DFT results

An F atom (bonded to Hf) of intact adsorbed HfF4 on hydroxylated anatase TiO2(001), with 4.7 terminal OH per nm² (coverage 0.78 per nm²) was studied in PBEsol ΔSCF on r2SCAN+rVV10 geometries (remark: its lab check passed, but had no case like this; the real surface's full reconstruction is left out), where its core-level F 1s binding energy (from the vacuum level of the adsorbate-free surface, calibrated to one measured line) equals 689.69 eV.
the reaction Si2H6* → SiH3SiH2* + H* on Ru(10-15) precovered with 8.9 O per nm² (1.35 nm² cell) was studied in r2SCAN+rVV10//rev-vdW-DF2 (remark: the same calculation in rev-vdW-DF2 missed its lab check on clean surfaces' barriers; the search may have missed a lower arrangement of the layer; the barrier may be too low, as DFT didn't follow the whole path), where its energy of the transition state relative to the gas-phase reactant equals -1.29 eV.
Within r2SCAN, an O atom (neighbours Ga at 1.84 Å (which has 4 O), Ga at 1.87 Å (4 O), Ga at 1.94 Å (4 O)) in amorphous Ga2O3 (a-Ga2O3) (undefected host, quenched structure no. 7) (remark: not checked against measurements; a learned potential made the glass) is found to have an initial-state O 1s binding-energy shift (relative to its element's mean in the defect-free film) of 0.79 eV.
Within HSE06 (partly with r2SCAN force constants) + T-matrix, an Au_i center in InP (charge state +1) (remark: not checked against measurements; the defect's scattering is probably a little low; a charged defect's resonance can depend on the cell's size; rough, as an atom is too loosely held to be harmonic) is found to have a lowest resonant phonon-scattering frequency (sharp or broad, from the scattering phase shifts) of 0.88 THz.